tetragonal NiPdTl<sub>12</sub> in I4/mmm by r2SCAN (remark: doubtful: the cell and its end members may not have kept one structure) -> energy of mixing from PdTl6 and NiTl6 in the P4/mmm structure 0.505 meV/atom